Formula	Symmetry	Functional	Result
CuAuS4Cl2	C2	r2SCAN+D3(BJ)	density ρ 4.091 g/cm^3; mean nearest-neighbor separation 2.110 Å; length of lattice vector a 10.91 Å; b-axis length 8.114 Å; lattice parameter c 4.215 Å; β angle of the conventional unit cell 91.47 °
MgZnPt₂O₆	R3	MACE-MPA-0 (machine-learned potential)	G_Hill 64.95 GPa; VRH Young's modulus 174.1 GPa; frequency of the highest optical mode at Γ in the computed cell 599.2 cm⁻¹; excess enthalpy over a mechanical mixture of R3c MgPtO₃ and R3c ZnPtO₃ 5.397 meV per atom; ν_VRH 0.340; polycrystalline P-wave velocity 5.538 km/s